DFT results

| compound | system | method | remark | result |
|---|---|---|---|---|
| AlMe2Cl on Br-terminated Si(100)-(2×1) with one Br per dimer atom | non-dissociative adsorption, θ = 0.85 nm⁻² | rev-vdW-DF2//r²SCAN+rVV10 | not checked against measurements; counts from the monomer, though the vapour can be largely dimers; at best metastable, as a reacted form is lower in r2SCAN+rVV10 | adsorption energy (negative if bound) -0.40 eV |
| polar orthorhombic Hf0.5Zr0.5O2 whose cation sites are 6.25% La and 6.25% Y, with 3.12% of the O sites vacant to compensate | fully relaxed Hf14Zr14La2Y2O62 supercell, one special quasi-random structure | r²SCAN+rVV10 | - | mean Bader charge of La 2.15 e; mean Bader charge of Hf 2.72 e; mean Bader charge of Zr 2.68 e; mean Bader charge of Y 2.24 e; mean Bader charge of O -1.36 e |